Computed values

AlGa3BP5 (space group R3m, No. 160) by TM (remark: doubtful: it includes the strain energy of another functional's geometry) → E_f -0.24 eV atom⁻¹
Zn2Pt2Si (space group P-3m1, No. 164) by r2SCAN → density of states within about 0.2 eV of the Fermi energy 0.291 states/eV per atom, unscreened plasma energy averaged over polarisation directions 6.423 eV, basal-plane Drude plasma energy ħω_p 6.916 eV, ħω_p,c 5.302 eV, ⟨ρλ⟩ (orientational average) 11.35 10⁻¹⁶ Ω m², product of resistivity and electron mean free path in the ab plane 10.15 10⁻¹⁶ Ω m²
ordered Cd0.75Zn0.25O (space group P-43m, No. 215) by MACE-MPA-0 (machine-learned potential) → V/N 15.7 Å³/atom
Ir3V (space group Pm-3m, No. 221) by r2SCAN → isotropic Poisson ratio (VRH) 0.229, polycrystalline longitudinal sound velocity 5.926 km s⁻¹, transverse sound velocity vt of the polycrystalline aggregate 3.513 km s⁻¹, Debye temperature from elastic constants 481.9 K
cotunnite-type CaH2 (space group Pnma) by PET-OMAD-S (machine-learned potential) → G_VRH 31.94 GPa, Young's modulus (Voigt–Reuss–Hill average) 78.39 GPa, isotropic Poisson ratio (VRH) 0.227, polycrystalline longitudinal sound velocity 6.651 km s⁻¹, transverse sound velocity vt of the polycrystalline aggregate 3.950 km s⁻¹, Debye temperature from elastic constants 578.9 K
HfSn2SiO6 (space group R3, No. 146), ε_biax = -2% in the (0001) plane by r2SCAN+rVV10 → strain perpendicular to the (0001) plane 1.953 %
NaScTe2 (space group R3m, No. 160) by r2SCAN → effective mass of electrons 0.78 mₑ
Zn4As2IBr (space group I-4, No. 82), ε_biax = +1.6% in the (100) plane by MACE-MPA-0 (machine-learned potential) → elastic strain energy 1.380 meV atom⁻¹, average in-plane normal stress (+ tensile, − compressive) 0.483 GPa
MnPd5 (space group P-62m), +6.75% shear strain between [1-100] and [11-20] by HSE06 (remark: not the ground state) → density of states within about 0.2 eV of the Fermi energy 0.510 states/eV per atom, degree of spin polarisation around EF -58.56 %, highest spin magnetic moment among all atomic sites 4.472 μ_B, elastic strain energy 10.96 meV atom⁻¹, τ 3.360 GPa
SnIrHf (space group F-43m, No. 216) by HISS+SOC → theoretical electronic band gap 0.00 eV
Ca2Zn2SiAl (space group P-6m2, No. 187) by PET-OMAD-S (machine-learned potential) → elastic stiffness coefficient c44 38.00 GPa, isotropic Poisson ratio (VRH) 0.238, polycrystalline longitudinal sound velocity 4.927 km s⁻¹, transverse sound velocity vt of the polycrystalline aggregate 2.890 km s⁻¹, Debye temperature from elastic constants 345.7 K
Pb3CdS3Se (space group R3m, No. 160), lattice parameters set to MgPb3S3Se values by PET-MAD-S 1.6 (machine-learned potential) (remark: without LO-TO splitting) → maximum zone-center phonon frequency (no LO-TO splitting) 255 cm⁻¹